Task: estimate the DFT (LDA) result for the (10-10) face of As₂SiTi₃Zr₃ in P-62m (thickness t = 12.0 Å).
Answer: density of states within about 0.2 eV of the Fermi level 0.887 states/eV per atom